DFT results

PET-MAD-S 1.6 (machine-learned potential) run on Cs2Ac2SeS3 (space group Pm), -0.8% uniaxial strain along [100] finished: volume per atom = 35.1 Å^3/atom